{"compound": "LaAg4In2", "space_group": "I4/mmm", "method": "DFT (r2SCAN)", "real part of the dielectric function at 633 nm": -5.6, "ε2 at 633 nm": 25}
{"compound": "orthorhombic PdHoAs", "space_group": "Pnma", "method": "DFT (r2SCAN)", "real part of the dielectric function at 633 nm": 15, "ε2 at 633 nm": 18}
{"compound": "tetragonal InPt₅P", "space_group": "P4/mmm", "method": "DFT (r2SCAN)", "real part of the dielectric function at 633 nm": 1.6, "ε2 at 633 nm": 28}
{"compound": "monoclinic Pt₂As", "space_group": "C2/m", "method": "DFT (r2SCAN)", "real part of the dielectric function at 633 nm": -3.3, "ε2 at 633 nm": 22}
{"compound": "Ba2MgReO6", "space_group": "Fm-3m", "method": "DFT (r2SCAN)", "real part of the dielectric function at 633 nm": 4.5, "ε2 at 633 nm": 0.03}
{"compound": "tetragonal BiAuAg₂", "space_group": "P4/mmm", "method": "DFT (r2SCAN)", "real part of the dielectric function at 633 nm": -12, "ε2 at 633 nm": 14}
{"compound": "Sr2Al7Ge", "space_group": "P4mm", "method": "DFT (r2SCAN)", "real part of the dielectric function at 633 nm": 6.0, "ε2 at 633 nm": 29}
{"compound": "orthorhombic Rh₃ZrSc₂Ge₃", "space_group": "Amm2", "method": "DFT (r2SCAN)", "real part of the dielectric function at 633 nm": 6.2, "ε2 at 633 nm": 15}
{"compound": "orthorhombic In₃Zn₂Sr₂", "space_group": "Cmcm", "method": "DFT (r2SCAN)", "real part of the dielectric function at 633 nm": -2.5, "ε2 at 633 nm": 23}
{"compound": "La2Ir3AgSb4", "space_group": "P-4m2", "method": "DFT (r2SCAN)", "real part of the dielectric function at 633 nm": 4.0, "ε2 at 633 nm": 12}
{"compound": "Sr4PtAg", "space_group": "P4/mmm", "method": "DFT (r2SCAN)", "real part of the dielectric function at 633 nm": -13, "ε2 at 633 nm": 11}
{"compound": "Ca3In2Ga", "space_group": "P-3m1", "method": "DFT (r2SCAN)", "real part of the dielectric function at 633 nm": -12, "ε2 at 633 nm": 11}
{"compound": "monoclinic RhMgNa₂O₄", "space_group": "P2/m", "method": "DFT (r2SCAN)", "real part of the dielectric function at 633 nm": 4.3, "ε2 at 633 nm": 2.0}
{"compound": "orthorhombic In₆MgSr", "space_group": "Amm2", "method": "DFT (r2SCAN)", "real part of the dielectric function at 633 nm": -22, "ε2 at 633 nm": 21}
{"compound": "tetragonal Pd₂IrSc₃", "space_group": "P4/mmm", "method": "DFT (r2SCAN)", "real part of the dielectric function at 633 nm": -3.8, "ε2 at 633 nm": 9.1}
{"compound": "hexagonal InTlHf₄C₂", "space_group": "P6̄m2", "method": "DFT (r2SCAN)", "real part of the dielectric function at 633 nm": 3.7, "ε2 at 633 nm": 19}